Calculations on Y dopant on the Hf site at the 180° (010) domain wall in orthorhombic Pca2_1 HfO2 (with the tetragonal pattern reversed and the polar layers in register, which is locally Pbca, at +1% biaxial strain across the polar axis, charge -1, defect at (0, 0, 0) of the non-polar parent's cell, one defect per 53 Å² of wall) with r2SCAN+rVV10 yield a distance from Y to its nearest bonded neighbor at the lowest-energy domain-wall site of 2.17 angstrom, an Y Bader charge at the energetically favored wall site of 2.25 e, a distance from Y to its nearest bonded neighbour in the preferred domain of 2.17 angstrom and a Bader charge of Y in its preferred domain of 2.25 e.